DFT results

- Sb2Se2Te (R3m): r2SCAN+rVV10 (remark: without LO-TO splitting) highest optical phonon frequency at Γ 194 cm^-1